Simulation summary

According to r2SCAN+rVV10, LaK3F6(111) (space group Ia-3) (remark: perhaps lowered by a distortion) has a surface energy of 0.31 J m⁻².

At the r2SCAN level, Zr2HfC3(10-1) (space group C2/m) shows a surface energy of 1.77 J m⁻².